Computed values

Within r2SCAN, monoclinic Ag<sub>3</sub>SiF<sub>7</sub> in Cm is found to have a C11 of 43.6 GPa, a C12 of 30.5 GPa, a C13 of 47.8 GPa, a C22 of 64.0 GPa, a C23 of 50.8 GPa and a C33 of 77.5 GPa.
orthorhombic MoO<sub>2</sub>Cl<sub>2</sub>·H<sub>2</sub>O in Pmn2<sub>1</sub> was studied in r²SCAN+rVV10, where its C11 equals 31.9 GPa, its C12 equals 16.3 GPa, its C13 equals 12.4 GPa, its C22 equals 85.2 GPa, its C23 equals 15.9 GPa and its C33 equals 37.2 GPa.
orthorhombic LaPd<sub>2</sub>Ga<sub>5</sub> in Immm was studied in r2SCAN, where its C11 equals 147 GPa, its C12 equals 74.7 GPa, its C13 equals 50.6 GPa, its C22 equals 153 GPa, its C23 equals 84.6 GPa and its C33 equals 160 GPa.
tetragonal La<sub>2</sub>Co<sub>3</sub>PtAs<sub>4</sub> in P-4m2 was studied in r2SCAN, where its C11 equals 210 GPa, its C12 equals 73.4 GPa, its C13 equals 91.1 GPa, its C33 equals 221 GPa, its C44 equals 80.2 GPa and its C66 equals 49.5 GPa.
Within r²SCAN+rVV10, triclinic CuC<sub>10</sub>O<sub>2</sub>N<sub>2</sub>H<sub>8</sub>S<sub>2</sub> in P-1 is found to have a C45 of -5.0 GPa, a C46 of -7.0 GPa and a C56 of 3.8 GPa.
Within r²SCAN+rVV10, monoclinic C<sub>4</sub>H<sub>4</sub>N<sub>4</sub>O<sub>2</sub>Zn in P2<sub>1</sub>/c is found to have a C46 of 1.2 GPa.
Within r2SCAN, orthorhombic TaMnNiPt in Pmmm is found to have a C44 of 140 GPa, a C55 of 149 GPa and a C66 of 158 GPa.
Within r2SCAN, monoclinic Tc<sub>2</sub>P<sub>3</sub> in C2/m is found to have a C46 of -16.7 GPa.
tetragonal Nb<sub>2</sub>PtAu in P4/mmm was studied in r2SCAN, where its C11 equals 274 GPa, its C12 equals 192 GPa, its C13 equals 175 GPa, its C33 equals 342 GPa, its C44 equals 137 GPa and its C66 equals 113 GPa.
Within r2SCAN, hexagonal LiGaGe in P6<sub>3</sub>mc is found to have a C11 of 135 GPa, a C12 of 44.5 GPa, a C13 of 15.2 GPa, a C33 of 131 GPa and a C44 of 44.3 GPa.
Within r2SCAN, K3VO2S2 in P21/c is found to have a C11 of 34.2 GPa, a C12 of 14.7 GPa, a C13 of 10.6 GPa, a C22 of 52.1 GPa, a C23 of 14.4 GPa and a C33 of 41.1 GPa.
triclinic La<sub>4</sub>CuMn<sub>3</sub>O<sub>12</sub> in P-1 was studied in r²SCAN+U, where its C44 equals 72.6 GPa, its C55 equals 82.2 GPa, its C66 equals 51.3 GPa, its C14 equals 2.9 GPa, its C15 equals -2.8 GPa and its C16 equals 1.4 GPa.
Within r2SCAN, monoclinic Y<sub>6</sub>AuSe<sub>2</sub>S<sub>3</sub> in C2/m is found to have a C44 of 66.7 GPa, a C55 of 65.9 GPa, a C66 of 47.3 GPa, a C15 of -23.7 GPa, a C25 of 22.4 GPa and a C35 of -0.8 GPa.
Within r2SCAN, La2Rh3Cu in R-3m is found to have a C11 of 181 GPa, a C12 of 93.5 GPa, a C13 of 101 GPa, a C33 of 207 GPa, a C44 of 23.0 GPa and a C14 of 8.9 GPa.
monoclinic CaAuInAl in C2/m was studied in r2SCAN, where its C46 equals 0.6 GPa.
Pb2WO5 in C2/m was studied in r2SCAN, where its C46 equals 2.0 GPa.